Simulation summary

post-reaction complex of the ligand exchange SiHCl3 + AlI3 → SiCl3I + AlHI2 in the gas phase, singlet state by r2SCAN-D4//ωB97X-D3(BJ) (remark: not checked against measurements) → enthalpy change from the free reactants at 298 K 83.7 kJ mol⁻¹
the reactant complex of the gas-phase ligand exchange Mo(CH2CHCH2)Cp(CO)2 + AlCl3 → Mo(CH2CHCH2)Cl(CO)2 + AlCpCl2, singlet by ωB97M-V//ωB97X-D3(BJ) (remark: not checked against measurements) → enthalpy change from the free reactants at 298 K -104.3 kJ mol⁻¹